Computed values

| Compound | System | Functional | Remark | Result |
|---|---|---|---|---|
| 6-atom Nb cluster on hydroxylated monoclinic HfO$_{2}$($\bar{1}$11), with 2.3 terminal OH and 2.3 bridging OH per nm² | minimum-energy surface-parallel geometry | r²SCAN+rVV10 | the flat form isn't level | shortest Nb-Nb distance within the cluster 2.28 Å; shortest distance to a surface O atom 2.09 Å; net Bader charge on the cluster 1.52 e; net Hirshfeld spin moment on the cluster 1.4 μB; adhesion energy against the free cluster frozen in this shape (positive if bound) 9.29 eV |
| Nb_2 cluster on the clean GaAs(110) surface | energetically preferred 3D or upright adsorption geometry | r²SCAN+rVV10 | an atom lies within the surface | shortest Nb-Nb distance within the cluster 2.33 Å; shortest distance to a surface As atom 2.54 Å; net Bader charge on the cluster 1.59 e; net Hirshfeld spin moment on the cluster 0.0 μB; adhesion energy against the free cluster frozen in this shape (positive if bound) 6.50 eV |
| Nb_4 on bare Si(100)-p(2×2) featuring buckled surface dimers, no passivation | minimum-energy surface-parallel geometry | r²SCAN+rVV10 | an atom lies within the surface; the flat form isn't level | shortest Nb-Nb distance within the cluster 2.66 Å; shortest distance to a surface Si atom 2.55 Å; net Bader charge on the cluster 2.60 e; net Hirshfeld spin moment on the cluster 1.4 μB; adhesion energy against the free cluster frozen in this shape (positive if bound) 14.03 eV |
| Nb_6 on bare β-Mo$_{2}$N-type tetragonal W$_{2}$N(001) | minimum-energy surface-parallel geometry | PBEsol | the surface is metastable, as it has a lower form | shortest Nb-Nb distance within the cluster 2.58 Å; shortest distance to a surface N atom 2.02 Å; net Bader charge on the cluster 2.13 e; net Hirshfeld spin moment on the cluster 0.0 μB; adhesion energy against the free cluster frozen in this shape (positive if bound) 25.44 eV |